{"compound": "zincblende GaP", "space_group": "F-43m", "system": "N–S defect pair (N_P–S_P), net charge +1 e", "method": "DFT-r2SCAN", "Bader charge on a single Ga atom at 4.2 Å from the defect centre [e]": 0.86, "3-atom average of the P net atomic charge (Bader) at 5.0 Å from the defect center [e]": -0.80}
{"compound": "Ta₂N", "space_group": "P-31m", "system": "Ga incorporated on the Ta sublattice", "method": "DFT-r2SCAN", "Bader charge on Ga [e]": 0.21, "μ(Ga) [Bohr magnetons]": 0, "trace of the relaxation volume tensor [Å^3]": 0.0, "minimum Ga-N distance [Å]": 2.27, "minimum Ga-Ta distance [Å]": 2.82}
{"compound": "bare GaAs (110) substrate", "system": "surface Ga atom (bonded to 3 As, and to N of the adsorbate; 0.2 Å below the adsorbate-free surface's top heavy atom) beside intact adsorbed HfCp(NMe2)3, coverage = 0.74/nm2", "method": "r2SCAN on r2SCAN+rVV10 geometries", "Bader charge on Ga in the ground state [e]": 0.87, "QTAIM charge of Ga in the presence of the core hole, including the hole's charge [e]": 0.84}